DFT results

Calculations on CaS3Sb (Pnma, #62) with r2SCAN meta-GGA yield a calculated VBM–CBM gap of 0.00 eV.

Calculations on C4H7O2N (P21) with HSE06 hybrid DFT yield a calculated VBM–CBM gap of 6.52 eV.